{"compound": "Ca2ZrSnO6", "space_group": "R3", "system": "(11-20) surface, ending in O over O and O", "method": "DFT (r2SCAN)", "average surface energy [J/m²]": 1.38, "occupied surface-state energy referenced to the valence band top [eV]": 0.59, "depth of empty surface states below the conduction band minimum [eV]": 1.04, "tensile surface stress averaged over both faces and all in-plane directions [N/m]": 1.8}
{"compound": "rhombohedral Zr2VFe3 (0001)", "space_group": "#166", "system": "outermost layer Zr, subsurface V and, on the other side, outermost layer 3 Fe, subsurface Zr", "method": "DFT (r2SCAN)", "average surface energy [J/m²]": 2.41, "tensile surface stress averaged over both faces and all in-plane directions [N/m]": 0.5}
{"compound": "tetragonal PrNi2Ge2 (101)", "space_group": "#139", "system": "outermost layer Pr, subsurface Ni and, on the other side, outermost layer Ni, subsurface Ge", "method": "DFT (r2SCAN)", "average surface energy [J/m²]": 1.54, "tensile surface stress averaged over both faces and all in-plane directions [N/m]": 0.8}
{"compound": "tetragonal SrNiGe3 (001)", "space_group": "#107", "system": "outermost layer Sr, subsurface Ge and, on the other side, outermost layer Ni, subsurface 2 Ge", "method": "DFT (r2SCAN)", "average surface energy [J/m²]": 1.05, "tensile surface stress averaged over both faces and all in-plane directions [N/m]": 0.1}
{"compound": "orthorhombic LaMg4Pd (100)", "space_group": "#51", "system": "outermost layer Mg, subsurface Mg and Mg and, on the other side, outermost layer LaMgPd, subsurface Mg", "method": "DFT (r2SCAN)", "average surface energy [J/m²]": 0.98, "tensile surface stress averaged over both faces and all in-plane directions [N/m]": 0.6}
{"compound": "hexagonal SnNbS2 (0001)", "space_group": "#194", "system": "outermost layer S, subsurface Nb and, on the other side, outermost layer Sn, subsurface S", "method": "DFT (r2SCAN)", "average surface energy [J/m²]": 0.43, "tensile surface stress averaged over both faces and all in-plane directions [N/m]": -0.5}
{"compound": "cubic YV2Al20 (111)", "space_group": "#227", "system": "outermost layer 3 Al, subsurface VAl3 and, on the other side, outermost layer Y, subsurface 3 Al", "method": "DFT (r2SCAN)", "average surface energy [J/m²]": 1.10, "tensile surface stress averaged over both faces and all in-plane directions [N/m]": 2.5}
{"compound": "rhombohedral Ga7Te10 (11-20)", "space_group": "#155", "system": "outermost layer Te, subsurface 2 Te and, on the other side, outermost layer 2 Te, subsurface 2 Ga and Te", "method": "r2SCAN+rVV10", "average surface energy [J/m²]": 0.31, "depth of empty surface states below the conduction band minimum [eV]": 0.20, "tensile surface stress averaged over both faces and all in-plane directions [N/m]": -0.1}